First-principles data

Within rVV10, TlCl2Br (Cm) is found to have a calculated band gap Eg of 1.3 eV.

A (101)-oriented surface of Y3Ni2Zn intermetallic (P4/mmm) (12.9 Å thick) was studied in MS0, where its WF equals 3.4 eV.